{"formula": "atomic Cl adsorbed on Co/Si-terminated CoSi(100) precovered with 10.2 O per nm²", "case": "1.17 nm² cell", "xc": "rev-vdW-DF2", "remark": "the surface itself rearranges; the layer rearranges into a lower form than its reference; may include a further rebuilding of the surface", "work function change on adsorption [eV]": 0.11}
{"formula": "Al(CH3CH(CH2)CH3)3 adsorbed on Al-terminated θ-CuAl2(001) precovered with 1.6 dmap per nm²", "case": "1.83 nm² cell, dmap: 1-dimethylamino-2-propoxide", "xc": "rev-vdW-DF2", "remark": "the layer rearranges into a higher form than its reference, and a lower one may exist; an adsorbed state may be short-lived; it may split as it lands", "work function change on adsorption [eV]": 0.79}
{"formula": "TiF2 on the Al-terminated (110) surface of Al3Ti precovered with 10.7 C/nm²", "case": "1.4 nm² cell", "xc": "rev-vdW-DF2", "remark": "the surface itself rearranges; the layer rearranges into a lower form than its reference; an adsorbed state may be short-lived; the layer has a lower arrangement that the search missed; may include a further rebuilding of the surface", "work function change on adsorption [eV]": 0.17, "highest harmonic wavenumber of the adsorbate [cm-1]": 465}
{"formula": "AlH3(N(CH3)3) on Al-precovered Mo(110), 14.3 Al per nm²", "case": "1.12 nm² cell", "xc": "rev-vdW-DF2", "work function change on adsorption [eV]": -1.88, "highest harmonic wavenumber of the adsorbate [cm-1]": 3043}
{"formula": "Ti(N(CH3)2)2Cl2 adsorbed on Al-terminated γ-TiAl(110) precovered with 19.0 Ti per nm²", "case": "1.37 nm² cell", "xc": "rev-vdW-DF2", "remark": "the surface itself rearranges; the layer rearranges into a lower form than its reference; an adsorbed state may be short-lived; it may split as it lands", "work function change on adsorption [eV]": -0.50, "highest harmonic wavenumber of the adsorbate [cm-1]": 2954}
{"formula": "MoO2Cl2 adsorbed on Si-terminated tetragonal MoSi2(112) precovered with 4.8 Cl per nm²", "case": "1.24 nm² cell", "xc": "rev-vdW-DF2", "remark": "the surface itself rearranges; the layer rearranges into a higher form than its reference, and a lower one may exist", "work function change on adsorption [eV]": -0.02}
{"formula": "atom of tantalum bound to the aluminum-terminated (110) face of Al3Ta already covered with 8.6 carbon atoms per square nanometer", "case": "1.4 nm² cell", "xc": "rev-vdW-DF2", "remark": "the surface itself rearranges; an adsorbed atom has sunk below the surface; the layer has a lower arrangement that the search missed; may include a further rebuilding of the surface", "work function change on adsorption [eV]": 0.09, "highest harmonic wavenumber of the adsorbate [cm-1]": 178}